Compound  Symmetry  Functional  Mean electron mass [electron masses]
Na3AuO  #221  DFT (PBEsol)  0.24